Simulation summary

NbTaC2 in P-6m2, P-on-C substitution (next to 3 Nb and 3 Ta), under +1.5% of biaxial strain in the (0001) plane, 6.25% P / GGA-PBE / electronic density of states near the Fermi level (within about 0.4 eV): 0.713 states/eV per atom
R8 Ge in R-3 / GGA-PBEsol / cell parameter a: 9.860 Å / cell parameter along the c axis: 5.867 Å